Calculated properties

With DD-r2SCAN, we obtain for the complex formed by a carbon substitutional on oxygen and a titanium substitutional on zirconium in monoclinic zirconia (most favourable atomic arrangement for each defect charge) (remark: not checked against measurements) a lowest eigenvalue of the elastic dipole tensor in charge state -2, with the Fermi level at the VBM (positive for lattice expansion) of -1.9 eV, an intermediate principal value of the elastic dipole tensor (positive = expansive) for charge state -2, Fermi level at the VBM of 2.7 eV and a highest principal component of the elastic dipole tensor, P<sub>max</sub> (charge state -2, Fermi level at the valence band maximum, positive for expansion of the host) of 9.7 eV.
Calculations on an In atom (bonded to 5 O; to 6 O without the defect; 2.39 Å from the defect) at an O vacancy holding one H (charge -1; as H on metal; the missing O was bonded to 2 In and 2 Zn; nearest metals Zn at 1.7 Å, Zn at 2.0 Å, In at 2.3 Å, In at 2.4 Å and Ga at 3.5 Å) in amorphous 5:1:3 indium-gallium-zinc oxide with HSE06 on r2SCAN geometries (remark: such values missed their lab check, which had only other elements; a learned potential made the glass; it may ionize in a larger cell; metals trap two of the electrons, and in HSE06 such forms are almost never as stable as charge +1; the sign means little, as η is near 1) yield a C_Q (e²qQ/h) of ¹¹⁵In of -180 MHz.
With DFT-HSE06, we obtain for an N atom (bonded to 1 H at 1.02 Å and 2 Si at 1.70 to 1.73 Å; 0.5 Å from the defect's centre; 0.1 Å into the amorphous Si3N4 from the interface) at an N dangling bond (backed by two Si) with added H (charge +2; 0.1 Å into the amorphous Si3N4 from the interface) in a stack of Si<sub>3</sub>N<sub>4</sub>/Si(001) interface (remark: one small model of the interface; includes a wider rearrangement of the stack) a N IAO charge (ground state) of -1.02 e.
Calculations on the transition state of the gas-phase protolysis Ti(NH2)CpCl2 + NH3 → Ti(NH2)2CpCl + HCl (singlet path, step 1 of 2) with ωB97X-D3(BJ) yield a scissile Ti–Cl bond distance of 4.25 angstrom, a Mayer bond order of the Ti–Cl bond broken in the reaction of 0.03, a scissile H–N bond distance of 1.10 angstrom, a Mayer bond order of the H–N bond broken in the reaction of 0.72, a d(Ti–N) for the bond formed by the reaction of 2.09 angstrom and a MBO of the Ti–N bond that forms in the reaction of 0.76.
Calculations on the reaction Ni(PMe3)* + PMe3(g) → Ni(PMe3)2* at a top Ni atom (originally bonded to 5 F) on NiF<sub>2</sub> surface with (110) orientation (1.20 nm² slab cell) with RPBE//r2SCAN+rVV10 (remark: not checked against measurements) yield a reaction energy for uptake of the ligand of 0.51 eV.
With ωB97X-D3(BJ), we obtain for the gas-phase ligand exchange TiF4 + Ga(CH3)3 → Ti(CH3)F3 + Ga(CH3)2F a r(Ti–C) for the bond formed in the first product of 2.03 angstrom, a Mayer bond order (MBO) of the newly formed Ti–C bond in the first product of 1.15, a net atomic charge of Ti in the first product by Hirshfeld partitioning of 0.74 e, a r_Ga–F (new bond in product 2) of 1.78 angstrom, a Mayer bond order between the newly bonded Ga and F atoms in the second product of 0.93 and a Ga Hirshfeld charge (product 2) of 0.59 e.
Calculations on substitutional Re on the Ni site in amorphous Ni<sub>55</sub>W<sub>45</sub> (sample mean, one value per site) with RPBE on r2SCAN geometries (remark: not checked against measurements; a learned potential made the glass) yield an E<sub>sub</sub> (vs. bulk Re and bulk Ni) of 0.29 eV.
With r2SCAN+rVV10//rev-vdW-DF2, we obtain for the reaction SiH2Cl2* → SiH2Cl* + Cl* on Si-terminated NiSi2(111) precovered with 15.6 Ni per nm² (1.15 nm² cell) (remark: the same calculation in rev-vdW-DF2 missed its lab check on clean surfaces' barriers; it binds differently on the clean surface) a ΔE<sub>TS</sub> relative to the clean surface (gas-phase reference for both) of -2.33 eV.
With r2SCAN+rVV10, we obtain for a single In adatom on free-standing monolayer h-BN with one B monovacancy under 4% biaxial tensile strain (adatom at its binding site) (remark: this method missed its lab check) a distance from the sheet's mid-plane of 0.82 angstrom.
With ωB97M-V//ωB97X-D3(BJ), we obtain for the gas-phase formation of WO(C<sub>2</sub>H<sub>5</sub>)F<sub>3</sub> and Al(C<sub>2</sub>H<sub>5</sub>)<sub>2</sub>F from WOF<sub>4</sub> and Al(C<sub>2</sub>H<sub>5</sub>)<sub>3</sub> via ligand exchange (remark: not checked against measurements) a H(products) − H(reactants) at 298 K of -77.5 kJ mol⁻¹, a reaction Gibbs free energy (T = 100 °C, p = 1 bar) of -84.1 kJ mol⁻¹, a reaction Gibbs free energy (T = 200 °C, p = 1 bar) of -86.1 kJ mol⁻¹, a reaction Gibbs free energy (T = 300 °C, p = 1 bar) of -88.1 kJ mol⁻¹ and a reaction Gibbs free energy (T = 400 °C, p = 1 bar) of -90.1 kJ mol⁻¹.
Calculations on Sn on C's site in 3C-SiC (F-43m) (charge +2, 2 unpaired electrons) with r2SCAN + T-matrix (remark: not checked against measurements; the defect's scattering is probably a little low; a charged defect's resonance can depend on the cell's size; leaves out scattering by the defect's spin or reorientation; rough, as its electronic state depends on the k-points) yield a frequency of the lowest phonon-scattering resonance, sharp or broad, determined from scattering phase shifts of 3.3 THz.
With r2SCAN+rVV10, we obtain for the reaction Se-Se + H2O → Se-OH + H-Se of one molecule with one Se-Se bond in As<sub>2</sub>Se<sub>3</sub> with an amorphous structure (at one 2.36 Å bond picked for a low product, with the attacked Se bonded to 1 Se and 1 As, and the leaving Se to 1 Se and 1 As at an angle of 108° to the bond, at the transition state) (remark: a learned potential made the glass; other bonds change too; the highest of 2 saddles; a higher saddle may lie on the way) an imaginary normal-mode frequency with the remainder of the glass matrix immobilized of 382 1/cm, a distance of the leaving Se from the Se under attack of 2.39 angstrom, an interatomic distance from the attacked Se center to the O of the reacting molecule of 2.94 angstrom, an O(molecule)–H(transferred) distance of 1.60 angstrom and a separation between the departing selenium and the hydrogen being transferred of 1.58 angstrom.
With DFT-r2SCAN, we obtain for the complex formed by a fluorine substitutional on oxygen and a lithium substitutional on beryllium in wurtzite beryllium oxide (charge 0, atom: O with 3 Be at 1.58 to 1.59 Å and 1 Li at 1.79 Å, 1.8 Å from the defect) an O Bader charge q (ground state) of -1.69 e and a change in O Bader charge relative to the perfect crystal of 0.03 e.
Calculations on the reaction of adsorbed Al(N(CH3)2)3 with adsorbed RuCl4 to give adsorbed Al(N(CH3)2)3Cl and RuCl3 on the Al/Ru-terminated (110) surface of RuAl with r2SCAN+rVV10//rev-vdW-DF2 (remark: this method puts whole depositions too far uphill; the slab's lower magnetic state isn't used) yield a surface reaction energy ΔE, each adsorbate in its own cell of 0.64 eV.
With RPBE on r2SCAN geometries, we obtain for substitutional Zr on the Ta site in amorphous Ta<sub>50</sub>N<sub>32</sub>O<sub>18</sub> (sample mean, one value per site) (remark: not checked against measurements; a learned potential made the glass; sites were chosen for an easy hop of the host's atom) a binding energy to a neighboring Ta vacancy (positive = attractive) of 0.30 eV, a migration barrier into a neighboring Ta vacancy of 0.80 eV and a vacancy-hop activation energy relative to Ta self-diffusion (migration barrier difference minus binding energy) of -0.96 eV.
With transition-state theory on HSE06-D3(BJ)//r2SCAN+rVV10 with a CCSD(T) cluster correction, we obtain for the reaction Ge-O-H* + AlMe3 → Ge-O-AlMe2* + CH4 (next cycle's ligand exchange; following O-H* + GeCl4 → O-GeCl3* + HCl and then O-GeCl3* + H2O → O-GeCl2(OH)* + HCl and then O-GeCl2(OH)* + H2O → O-GeCl(OH)2* + HCl and then O-GeCl(OH)2* + H2O → O-Ge(OH)3* + HCl; the grafted Ge is bonded to one O of the surface) on OH-terminated α-cristobalite SiO<sub>2</sub>(101) with 4.9 OH nm⁻² as single silanols (A<sub>cell</sub> = 1.63 nm²) (remark: r2SCAN+rVV10 missed its lab check on barriers) a log10 of the pseudo-first-order rate constant (s⁻¹) for reaction of a free site with the gas at 1 Torr and 400 °C of 4.4, a base-10 log of the elementary-step rate constant, in s⁻¹, from the adsorbed initial state at 100 °C of 5.4, a base-10 log of the elementary-step rate constant, in s⁻¹, from the adsorbed initial state at 200 °C of 7.0, a base-10 log of the elementary-step rate constant, in s⁻¹, from the adsorbed initial state at 300 °C of 8.1 and a base-10 log of the elementary-step rate constant, in s⁻¹, from the adsorbed initial state at 400 °C of 8.9.
Calculations on the surface reaction N<sub>2</sub>H<sub>4</sub>(ads) + Cl(ads) → NH<sub>2</sub>NH(ads) + HCl(ads) on Ir(111) bearing 7.8 preadsorbed Cl per nm² (slab cell with a surface area of 1.03 nm²) with harmonic transition-state theory on r2SCAN+rVV10//rev-vdW-DF2 (remark: the same calculation in rev-vdW-DF2 missed its lab check on clean surfaces' barriers; the layer rearranges into a higher form than its reference, and a lower one may exist; the barrier may be too high, as the path starts above the reactants' lowest state; the search may have missed a lower arrangement of the layer) yield a 200 °C forward rate constant per site at unit coverages, log10(k/s⁻¹) of 1.8, a 300 °C forward rate constant per site at unit coverages, log10(k/s⁻¹) of 3.9 and a 400 °C forward rate constant per site at unit coverages, log10(k/s⁻¹) of 5.4.
With DD-PBE0 on HSE06 geometries, we obtain for a gold substitutional on gallium in monoclinic gallium oxide (charge +1, spin 1/2, on the Ga site with 6 O at a mean 2.00 Å, about C1 symmetry, nucleus: O with 2 Ga at 1.87 to 2.00 Å and 1 Au at 2.00 Å, 2.0 Å from the atom with the most spin) (remark: the sign means little, as η is near 1) a ¹⁷O C<sub>Q</sub> of 8.40 MHz.
Calculations on the etch reaction InF3(s) + 2 CF3COOH(g) → InF(CF3COO)2(g) + 2 HF(g) of bulk InF3 (R-3c) with HSE06-D3(BJ)//r2SCAN+rVV10 (remark: only r2SCAN+rVV10 has a lab check's verdict) yield an overall energy of reaction per atom etched of 2.42 eV.
With r2SCAN+rVV10//rev-vdW-DF2, we obtain for MoCp2Cl2 adsorbed on Mo(110) precovered with 14.3 Al per nm² (1.75 nm² cell) (remark: the same calculation in rev-vdW-DF2 missed its lab check on clean surfaces; an adsorbed state may be short-lived; it may split as it lands; the clean surface was searched harder than the layer; it binds differently on the clean surface) a ΔΔE_ads vs. clean surface (positive = weaker binding) of 1.88 eV.
Calculations on a 5-layer stack of H-MoTe2 in AbA BcB AbA BcB CaC stacking (site letters run upward through the stack, cations lowercase and anions uppercase) with rev-vdW-DF2 (remark: not checked against measurements; sensitive to the choice of valence shells) yield a separation of the closest atomic planes of layers 1 and 2 (numbered bottom to top) of 3.439 angstrom, a separation of the closest atomic planes of layers 2 and 3 (numbered bottom to top) of 3.445 angstrom, a separation of the closest atomic planes of layers 3 and 4 (numbered bottom to top) of 3.442 angstrom and a separation of the closest atomic planes of layers 4 and 5 (numbered bottom to top) of 3.438 angstrom.
With RPBE on r2SCAN geometries, we obtain for substitutional Cu on the Ti site in amorphous Ti<sub>42</sub>C<sub>17</sub>N<sub>41</sub> (sample mean, one value per site) (remark: not checked against measurements; a learned potential made the glass; some hops differ from the host atom's; only 2 sites gave a value; sites were chosen for an easy hop of the host's atom) a binding energy to a neighboring Ti vacancy (positive = attractive) of 0.34 eV.
With r2SCAN molecular dynamics, we obtain for the recoil ejection of Cl from the surface of initially bare cubic TaN(100), then modified (added Cl: 7.8 per nm²) (4.227 eV primary knock-on atom Cl in the topmost position, 1 Cl–Ta bond to the slab, directed along the normal toward vacuum, 0.77 nm² cell, 0 K, one simulation) a potential energy change at 13.02 fs of 1.17 eV, a potential energy change at 24.98 fs of 2.16 eV, a potential energy change at 41.73 fs of 2.83 eV, a potential energy change at 64.18 fs of 3.25 eV and a potential energy change at 89.45 fs of 3.28 eV.
With r2SCAN on HSE06 geometries, we obtain for a hafnium substitutional on gallium in zinc blende gallium phosphide (F-43m, cubic) (charge 0, spin 1/2, about D2 symmetry, nucleus: Hf with 4 P at 2.49 Å, part of the defect and with the most spin) a net unpaired spin inside the atomic Voronoi polyhedron of 0.530 electrons.